Computed values

* MgCo2Sn2S2 (space group C2/m), -3% biaxial strain in the (001) plane: PET-OMat-S (machine-learned potential) average volume per atom 17.1 Å³/atom
* WS3 (space group P4/ncc, No. 130): HSE06@PBE calculated band-gap energy 1.33 eV
* Cu3In (space group P-3m1, No. 164), at a pressure of 4 GPa: DFT (LDA) average volume per atom 13.4 Å³/atom
* Al3PAs2 (space group I-4m2), -2.25% uniaxial strain along [100]: LDA (VWN) calculated band-gap energy 1.20 eV
* TiTaN2 (space group R-3m, No. 166): PET-OMAD-S (machine-learned potential) average volume per atom 9.9 Å³/atom
* ordered Mg0.5Zn0.5Se (space group R3m, No. 160): DFT-PBEsol second-order elastic constant C13 35.94 GPa, second-order elastic constant C33 97.31 GPa, second-order elastic constant C44 15.92 GPa, Voigt-Reuss-Hill Poisson ratio ν_VRH 0.339, vL (polycrystal) 4.395 km/s, polycrystalline transverse sound velocity 2.168 km/s
* ScB5P (space group P4mm, No. 99): DFT (r2SCAN) DOS within ~0.2 eV of EF 0.298 states/eV per atom
* Nb3AlC2 (space group P63/mmc, No. 194): DFT (r2SCAN) bulk modulus K 211 GPa